DFT results

Calculations on a near-interface Si DB (three Si back bonds) with extra F in SiO2/Si(001) (located in Si, interface 2 at a distance of 0.8 Å) with r2SCAN (remark: one site in one model; the site was built around H, so may be tight; a lower structure may be missing; not checked against measurements) yield a binding energy referenced to interstitial fluorine 7.0 Å inside the silicon (positive when bound, Fermi level at the silicon valence band edge) of 2.53 eV, an energy required to move the bound F to an interstitial site 7.0 Å into the Si when the Fermi level lies at mid-gap of Si of 2.91 eV and a BE vs. interstitial F at depth 7.0 Å in Si (EF at Si CB edge, positive = bound) of 2.78 eV.